DFT results

compound	symmetry	system	method	result
orthorhombic Zr₂Ag	Cmcm, orthorhombic	-	PBE	calculated density 7.687 g cm⁻³; average nearest-neighbour interatomic distance 3.030 angstrom; a 4.267 angstrom; length of lattice vector b 13.62 angstrom; cell length c 4.318 angstrom
tetragonal ZrMoCoSi₂	I-4m2, tetragonal	-0.5% (001) biaxial strain	PBEsol	density of electronic states g(E) within roughly 0.2 eV on either side of the Fermi level 0.934 states/eV per atom; spin polarization around the Fermi energy -29.25 %; highest spin moment of any atom 0.767 μ_B; E_strain 0.467 meV/atom; half-trace of the in-plane stress tensor (compression negative) -1.062 GPa
trigonal SnSiO₄	P321, trigonal	at the lattice parameters of GeSiO₄	PBEsol	average electron effective mass 0.41 mₑ
CoIr2	P-3m1	+1% biaxial strain in the (0001) plane	r2SCAN	magnetization M 0.62 Bohr magnetons per atom